| Crystal | Symmetry | Theory | States at the Fermi level [per eV per atom] |
|---|---|---|---|
| HfZrAg6 | Pmm2 | r²SCAN | 0.59 |
| Ba3Ir4In4 | I-43m | r²SCAN | 0.90 |
| monoclinic Sc4Sb2AsSe | P2/m | r²SCAN | 0.28 |
| monoclinic Sr2ZnGa3 | Cm | r²SCAN | 0.31 |
| orthorhombic Li2La2Si3 | Cmcm | r²SCAN | 0.14 |
| tetragonal La2TiIr3Si4 | P-4m2 | r²SCAN | 0.68 |
| tetragonal CoPd12Pt3 | P4/mmm | r²SCAN | 1.19 |
| orthorhombic La2Co2SiC | Immm | r²SCAN | 0.56 |
| monoclinic Mg6Ag5Ge | P2/m | r²SCAN | 0.31 |
| hexagonal Nb3AsS3 | P63/m | r²SCAN | 0.32 |
| Sr8AsP5 | I-4 | r2SCAN+rVV10 | 0.91 |
| Nb3PTe3 | P63/m | r²SCAN | 0.39 |